| compound | space group | case | theory | result |
|---|---|---|---|---|
| ZnAlBS4 | #82 | - | r2SCAN | constant-volume specific heat capacity at 298 K 0.606 J/(g K) |
| NaInO2 | R-3m | holes | HSE06+SOC | largest ratio of power factor to scattering time at room temperature 65 ×10¹⁰ W/(m K² s); largest ratio of power factor to scattering time at 600 K 89 ×10¹⁰ W/(m K² s); largest ratio of power factor to scattering time at 900 K 91 ×10¹⁰ W/(m K² s) |